Calculated properties

With r2SCAN, we obtain for Al₁₁NbCa (space group C2/m) (remark: metallic, and in good metals electrons carry most of the heat) a Pugh's ductility index (B/G) of 1.60, a longitudinal speed of sound of 7.16 km/s, a transverse sound velocity of 4.18 km/s, an average sound velocity of 4.63 km/s, a Debye temperature TD of 529 K and a minimum phonon thermal conductivity of 1.3 W m-1 K-1.
Calculations on ZrCoGa (space group P-62m) with r2SCAN (remark: metallic, and in good metals electrons carry most of the heat) yield a Pugh's ductility index (B/G) of 1.99, a longitudinal speed of sound of 5.54 km/s, a transverse sound velocity of 3.04 km/s, an average sound velocity of 3.39 km/s, a Debye temperature TD of 404 K and a minimum phonon thermal conductivity of 1.0 W m-1 K-1.